Within r2SCAN, the (100) surface of LaGeSn (I-4m2) (4.3 Å film) is found to have an E_surf of 0.67 J/m^2.
Within r2SCAN, PbSbAsO6 (P-31c, trigonal) (remark: doubtful: it includes the strain energy of another functional's geometry) is found to have a mixing energy relative to PbAs2O6 and PbSb2O6 in the P-31m structure of 13.58 meV atom⁻¹.
the Fe2CoNi (001) surface (Cmcm, orthorhombic) (6.1 Å film) was studied in r2SCAN (remark: doubtful: it includes the strain energy of another functional's geometry), where its E_surf equals 2.19 J/m^2.
Sr2Cl3I (P-6m2, hexagonal) was studied in LDA, where its volume equals 40.0 Å³/atom.
Ti3Ta2Ru5 (P2/m, monoclinic) was studied in r2SCAN, where its mean interatomic distance between tantalum and its 14 nearest neighbouring atoms equals 2.878 Å.
Within MACE-MPA-0 (machine-learned potential), the Li2Si (11-20) surface (R-3m, rhombohedral) (6.5 Å film) is found to have an E_surf of 0.63 J/m^2.
A 2D form of CdI2-type HfS2 (3 layers) was studied in HSE06, where its valence band maximum below the vacuum level equals 6.88 eV.
A (100) film of TaGa2Al (about 8 Å thick, with Tl for the outermost Al) was studied in PBEsol, where its D(E) averaged from about 0.2 eV below to about 0.2 eV above EF equals 0.565 states/eV per atom.
Within MACE-MPA-0 (machine-learned potential), the (110) surface of Heusler Co2MnSi (Fm-3m) (7.8 Å film) is found to have an E_surf of 1.96 J/m^2.
The (001) surface of La2SO6 (C2/c) (15.9 Å film) was studied in PBEsol, where its average distance from each atom to its closest neighbor equals 1.855 Å, its slab thickness between the outermost nuclei equals 14.44 Å and its minimum interatomic distance equals 1.474 Å.
Within PBE, InAuSb2 (R3m, rhombohedral) is found to have a formation energy per atom of 0.04 eV/atom.
Within HSE06, the CdHgTe2 (110) surface (Pmc21, orthorhombic) (4.0 Å film) is found to have a calculated E_gap of 1.98 eV.
Within PET-OMat-S (machine-learned potential), the (001) surface of FeTi2S4 (C2/m) (5.0 Å film) is found to have an E_surf of 1.44 J/m^2.
A (100) film of NbSiAs (about 10 Å thick, with N for the outermost As) was studied in PBE, where its D(E) averaged from about 0.2 eV below to about 0.2 eV above EF equals 0.388 states/eV per atom.
Within LAK, MnFePdPt5 (Amm2, orthorhombic) (remark: doubtful: it includes the strain energy of another functional's geometry) is found to have a formation energy per atom of -0.42 eV/atom.
A 2D form of CuGaBr4 (P2/m, monoclinic) (1 layer) was studied in PBE+D3(BJ), where its energy of cleavage equals 0.25 J/m^2.